DFT results

Silicon replacing germanium in triclinic Ge4S3Se in P-1, no. 2 (ordered alloy, Wyckoff position 2i, coordinated by 3 S at an average distance of 2.44 Å) was studied in HSE06 hybrid DFT, where its nearest-neighbour distance dNN of Si (neighbour: S), charge +2 equals 2.04 angstrom, its distance of the Si atom from the lattice site, charge +2 equals 1.10 angstrom, its nearest-neighbour distance dNN of Si (neighbour: S), charge +1 equals 2.18 angstrom, its distance of the Si atom from the lattice site, charge +1 equals 0.31 angstrom, its nearest-neighbour distance dNN of Si (neighbour: S), charge 0 equals 2.30 angstrom and its distance of the Si atom from the lattice site, charge 0 equals 0.09 angstrom.